First-principles data

- 4H-CSi, pair made of a vanadium atom occupying a Si lattice site and a Si-on-C antisite defect, 4H polytype, charge +3, Cs symmetry, local vibrational mode: the 2nd highest of 4, mostly of atoms other than the defect's Si, in a phonon gap: DFT (r2SCAN) fraction of the mode's kinetic energy on a C atom 1.92 Å from the defect's Si atom (larger fraction of 2 such atoms) 0.29, squared amplitude of the normalised mass-weighted eigenvector on a nearby C atom (highest value among 3 such atoms) 0.17, fractional contribution of a nearby carbon atom to the kinetic energy of the mode (2nd highest of 3 such contributions) 0.11, kinetic energy fraction of the mode localized on the smaller contributor of the 2 C neighbors at 1.92 Å from the defect Si 0.04, squared amplitude of the normalized mass-weighted eigenvector on a nearby C atom (3rd largest value among 3 such atoms) 0.04
- AsGa, Li-Cu pair (Liᵢ–Cu_Ga), charge -1, C3v symmetry, local vibrational mode: the 2nd highest of 2, 2-fold degenerate: DFT (r2SCAN) mode kinetic energy fraction on the defect Li 0.73, mode KE fraction on one Ga at 2.62 Å from defect Li (max. of 3 values) 0.07, kinetic energy fraction of the mode localized on the 2nd largest contributor of the 3 Ga neighbors at 2.62 Å from the defect Li 0.07, squared amplitude of the normalised mass-weighted eigenvector on a Ga atom 2.62 Å from the defect Li, 3rd largest of 3 such values 0.06
- bixbyite In₂O₃, O-W pair (Oᵢ–W_In), charge +1, C1 symmetry, local vibrational mode: the 2nd highest of 5: DFT (r2SCAN) normalised kinetic energy distribution (KED) weight in the mode for a neighbouring O atom 2.39 Å away from the defect's O 0.44, mode kinetic energy fraction on the defect O 0.22, normalised kinetic energy distribution (KED) weight in the mode for a neighbouring O atom 2.31 Å away from the defect's O 0.08, normalised kinetic energy distribution (KED) weight in the mode for a neighbouring O atom 2.51 Å away from the defect's O 0.08, normalised kinetic energy distribution (KED) weight in the mode for a neighbouring O atom 2.59 Å away from the defect's O 0.04, tilt of the defect O atom's oscillation direction away from ⟨110⟩ 16 degrees
- ordered Hf₀.₅Zr₀.₅O₂ (space group #7), Si-Sc pair (Si_Hf–Sc_Hf), polar orthorhombic phase, Hf and Zr in alternate (001) planes, charge -1, C1 symmetry, local vibrational mode: the highest of 3, mainly a stretch of O-Si: DFT (r2SCAN) (remark: the structure may be metastable in r2SCAN) fractional contribution to the kinetic energy of the mode from one oxygen atom located 1.67 Å from the defect silicon 0.56, fractional contribution to the kinetic energy of the mode from one oxygen atom located 1.69 Å from the defect silicon 0.20, mode kinetic energy fraction on the defect Si 0.18
- HfO2 (space group Pca21), C on O's site next to Ti on Hf's site, charge +2, at a 3-fold site of O, C1 symmetry, local vibrational mode: the only one: DFT (r2SCAN) mode kinetic energy fraction on the defect C 0.73, fractional contribution to the kinetic energy of the mode from one oxygen atom located 1.46 Å from the defect carbon 0.13, fractional contribution to the kinetic energy of the mode from one oxygen atom located 1.48 Å from the defect carbon 0.09, squared amplitude of the normalized mass-weighted eigenvector on a Ti atom 1.97 Å from the defect C 0.03
- GaN, vacancy-Al pair (V_Ga–Al_Ga), charge -1, C1 symmetry, local vibrational mode: the 3rd highest of 5, in a phonon gap: DFT (r2SCAN) fractional contribution of a nearby nitrogen atom to the kinetic energy of the mode (lesser of 2 such contributions) 0.02, angle between the c axis and the displacement of the defect Al atom 90 degrees